- LiNa₃O₂ in Ibam, no. 72: DFT (r2SCAN) ion-clamped dielectric constant (r²SCAN) 2.81
- BCoPd₄ in I4/m, no. 87: DFT (r2SCAN) volume 13 A^3/atom
- CuMnCrO4 in P4122: r2SCAN+U net spin moment 0.9 Bohr magnetons per atom
- AlNO₃Pr₂ in I4mm, no. 107: hybrid DFT (HSE06) (remark: 4f levels left out) calculated E_gap 1.9 eV
- Ba₂O₉Sr₃ in C2/m, no. 12: DFT (r2SCAN) shear modulus μ 45 GPa, Young's modulus E 114 GPa
- AgWO3 in Pm-3m: DFT (r2SCAN) E_f -1.6 eV atom⁻¹
- Cu₁₁P₁₆Te₈Ti₁₆ in P3̄m1, no. 164: DFT (r2SCAN) E_f -0.8 eV atom⁻¹
- Sc₈C₅H₃ in P4̄m2, no. 115: DFT (PBEsol) shear modulus μ 90 GPa, Young's modulus E 218 GPa
- MgNiO₃Zn in P3m1, no. 156: hybrid DFT (HSE06) calculated E_gap 4.0 eV
- HfCo2Zn in Fm-3m: DFT (r2SCAN) volumetric mass density 11.07 g/cc, energy relative to competing phases -4 meV/atom, E_coh per atom 4.57 eV atom⁻¹, total density of states (TDOS) at EF 0.43 per eV per atom
- beta-sodium vanadium trioxide: DFT (r2SCAN) shear modulus μ 22 GPa, Young's modulus E 58 GPa
- Ir₂Pb₃Te₃ in R3̄, no. 148: r2SCAN+rVV10 calculated E_gap 0.2 eV
- CdGa2SnN4 in I-4: DFT (r2SCAN) net spin moment 0.0 Bohr magnetons per atom
- Ti3BeGe4Sb2 in P4/nmm: DFT (r2SCAN) volumetric mass density 6.76 g/cc, energy relative to competing phases 16 meV/atom, E_coh per atom 4.24 eV atom⁻¹, total density of states (TDOS) at EF 0.29 per eV per atom
- Heusler GeMnRh₂ (211) surface: DFT (r2SCAN) work function Φ 4.2 eV
- ScTe₄Tl₂Y in R3̄m, no. 166: r2SCAN+rVV10 bulk modulus B0 37 GPa
- AcClS in R3̄m, no. 166: hybrid DFT (HSE06) calculated E_gap 4.3 eV
- Fe₅Li₃Na₂O₁₀ in R3̄m, no. 166: r2SCAN+U+rVV10 shear modulus μ 82 GPa, Young's modulus E 204 GPa
- Mg2Zn7Sn2TeO16 in C2221: DFT (r2SCAN) bulk modulus B0 157 GPa
- Ge₂Y₃ (101̄1) surface in R3̄, no. 148: DFT (PBEsol) surface energy σ 1.2 J/m2
- Hf₂N₄NaTa in R3̄m, no. 166: DFT (r2SCAN) volumetric mass density 10.68 g/cc, energy relative to competing phases 108 meV/atom, E_coh per atom 6.59 eV atom⁻¹, total density of states (TDOS) at EF 0.15 per eV per atom
- Cu₂GeRaS₂Se₂ in P3₁21, no. 152: DFT (r2SCAN) volume 24 A^3/atom
- Al₂S₂Si in R3m, no. 160: r2SCAN+D4 volumetric mass density 2.24 g/cc
- Ca₃GeNi₂O₁₅Si₃ in C2/c, no. 15: DFT (r2SCAN) volume 11 A^3/atom